DFT results

DFT-r2SCAN gives a Ga atom (bonded to 4 O; 3.42 Å from the defect) at an O vacancy (charge +2; the missing O was bonded to 1 In, 1 Ga and 1 Zn; nearest metals Ga at 2.1 Å, In at 2.5 Å, Zn at 2.5 Å, In at 3.3 Å and Ga at 3.4 Å) in low-density a-InGaZnO₄ model with ρ = 4.75 g·cm⁻³ (remark: not checked against measurements; a learned potential made the glass; without the cell's charged background, about 0.2 eV higher per unit of positive charge; with the core hole its sign may differ) a ΔE_B(Ga 1s, initial state) with respect to the pristine-film Ga average of -0.01 eV and a Ga 1s binding energy shift without final-state effects, relative to the same atom in the absence of the defect of -0.08 eV.